Within r2SCAN+rVV10, AlEt3 adsorbed on fluorinated rutile TiO2(110), with 5.2 terminal F and 5.2 bridging F per nm² (non-dissociative adsorption, θ = 0.87 nm⁻²) (remark: not checked against measurements; the gap nearly closes, so it's sensitive to the cell and method; depends on the slab's thickness; counts from the monomer, though the vapour can be largely dimers; the surface is metastable, as it has a lower form; at best metastable, as a reacted form is lower in r2SCAN+rVV10) is found to have an electronic adsorption energy ΔE_ads, exothermic negative of -0.76 eV.

Within RPBE//rev-vdW-DF2, H2 on the Al/Ni-terminated (110) surface of NiAl at an initial I coverage of 7.5 atoms nm⁻² (simulation cell of 0.94 nm² in the surface plane) (remark: the same calculation in rev-vdW-DF2 missed its lab check on clean surfaces) is found to have an adsorbate binding energy (negative = attractive) of 0.01 eV and an adsorption energy penalty vs. the clean surface (positive = weaker binding) of 0.00 eV.

Within rev-vdW-DF2, Rh(hfac)(CO)2 adsorbed on Rh(211) precovered with 5.6 NH per nm² (1.78 nm² cell, hfac: hexafluoroacetylacetonate) (remark: this method missed its lab check on clean surfaces) is found to have an adsorbate binding energy (negative = attractive) of -2.60 eV.

Within r2SCAN+rVV10//rev-vdW-DF2, RuCl4 adsorbed on Al-terminated RuAl(100) precovered with 16.7 H per nm² (1.07 nm² cell) (remark: the same calculation in rev-vdW-DF2 missed its lab check on clean surfaces; the layer rearranges into a higher form than its reference, and a lower one may exist; it may split as it lands; may be bound too weakly, as this method favours another spin) is found to have an adsorbate binding energy (negative = attractive) of -7.78 eV and an adsorption energy penalty vs. the clean surface (positive = weaker binding) of -0.74 eV.

Within vdW-DF2, MoO2Cl2 adsorbate on a clean TaC(100) substrate (non-dissociative adsorption, θ = 0.78 nm⁻²) (remark: the same calculation in r2SCAN+rVV10 missed its lab check) is found to have an electronic adsorption energy ΔE_ads, exothermic negative of -4.30 eV.

Within RPBE//rev-vdW-DF2, CH3NCH2 on Co/Si-terminated CoSi2(110) (remark: the same calculation in rev-vdW-DF2 missed its lab check) is found to have an adsorbate binding energy (negative = attractive) of -1.13 eV and a ΔEf (vs. CH4(g), NH3(g), H2(g)) of 2.19 eV.

SiH2Cl2 adsorbed on Si-terminated IrSi(011) (axes b < a < c) precovered with 10.2 F per nm² (1.57 nm² cell) was studied in r2SCAN+rVV10//rev-vdW-DF2 (remark: the same calculation in rev-vdW-DF2 missed its lab check on clean surfaces; the surface itself rearranges; the layer rearranges into a lower form than its reference; an adsorbed state may be short-lived; it may split as it lands; the layer has a lower arrangement that the search missed; the search may have missed a lower arrangement of the layer; may include a further rebuilding of the surface), where its adsorbate binding energy (negative = attractive) equals -0.19 eV.

Within rev-vdW-DF2, Al(CH3)2I on Al-terminated ZrAl3(110) with the ZrAl₃-type (D0₂₃) structure (remark: this method missed its lab check; some starts fell apart, so it may be short-lived) is found to have an adsorbate binding energy (negative = attractive) of -1.48 eV and a formation energy relative to Al(s), CH4(g), HI(g) and H2(g) of -1.21 eV.

Within r2SCAN+rVV10//rev-vdW-DF2, H2 adsorbed on the MeCp-precovered Ru(0001) surface (2.5 MeCp/nm²) (simulation cell of 1.59 nm² in the surface plane) (remark: the same calculation in rev-vdW-DF2 missed its lab check on clean surfaces; an adsorbed state may be short-lived) is found to have an adsorbate binding energy (negative = attractive) of -0.53 eV.

Within RPBE-D3//r2SCAN+rVV10, hexafluoroacetylacetone (enol) adsorbed on bare β-Si3N4(0001) (coverage 0.67 per nm², intact) (remark: not checked against measurements; the surface is metastable, as it has a lower form; at best metastable, as a reacted form is lower in r2SCAN+rVV10) is found to have an electronic adsorption energy ΔE_ads, exothermic negative of -4.59 eV.

SiMe4 adsorbed on bare In0.5Ga0.5As(110) (non-dissociative adsorption, θ = 0.69 nm⁻²) was studied in RPBE-D3//r2SCAN+rVV10 (remark: the same calculation in r2SCAN+rVV10 missed its lab check; the alloy is an ordered stand-in), where its electronic adsorption energy ΔE_ads, exothermic negative equals -0.41 eV.

SiH2I2 adsorbed on Si-terminated C54-TiSi2(111) precovered with 3.9 (Cp) per nm² (simulation cell of 1.82 nm² in the surface plane) was studied in optB88-vdW//rev-vdW-DF2 (remark: the same calculation in rev-vdW-DF2 missed its lab check on clean surfaces; an adsorbed state may be short-lived; it may split as it lands; the layer has a lower arrangement that the search missed), where its adsorbate binding energy (negative = attractive) equals -0.64 eV.